Q: What does HSE06@PBE give for a two-dimensional crystal of Br6CdGe (R3) (1 layer)?
A: The calculated energy gap is 2.61 eV.